Calculated properties

crystal & symmetry & system & theory & result \\
\hline
ordered Mg$_{0.4}$Cd$_{0.4}$Zn$_{0.2}$Te & I$\bar{4}$m2, no. 119 & neutral tellurium vacancy (next to 4 Cd), 50-site supercell, all Δμ = 0 relative to the elemental phases & r²SCAN & formation energy E$_f$ 2.81 eV \\
Sc$_2$Zn$_2$Sn & - & (100) slab, thickness t ≈ 10 Å (ordered-cell indices), Hf substitution at the outermost Sc sites & GGA-PBEsol & E$_{vac}$ − E$_F$ 4.00 eV \\
CaNiCuSi$_2$ & I$\bar{4}$m2, no. 119 & neutral nickel vacancy, calculated in a cell of 25 atoms & HISS & near-Fermi-level density of states (DOS, window half-width ≈ 0.4 eV) 0.348 states/eV per atom \\
BaPt2P & I41/amd & As substituting for P, 1 in 8 & r²SCAN & near-Fermi-level density of states (DOS, window half-width ≈ 0.4 eV) 0.341 states/eV per atom \\